At the HSE06 with spin-orbit coupling where it matters, averaged at 300 K, over all directions level, Ag₃AsSe₄ (space group Pmn2₁) shows an average effective mass of holes with the HSE06 hybrid functional of 1.20 mₑ.

According to HSE06 with spin-orbit coupling where it matters, averaged at 300 K, over all directions, Al₂GeTe (space group I4̄2d) has an average effective mass of holes with the HSE06 hybrid functional of 0.45 mₑ.

According to HSE06 with spin-orbit coupling where it matters, averaged at 300 K, over all directions, ordered In₀.₇₅Al₀.₂₅N (space group Cm) has an average effective mass of holes with the HSE06 hybrid functional of 0.97 mₑ.

At the HSE06 with spin-orbit coupling where it matters, averaged at 300 K, over all directions level, Cu3PS4 (space group Pmn21) (carriers: holes) shows an average effective mass of holes with the HSE06 hybrid functional of 0.97 mₑ.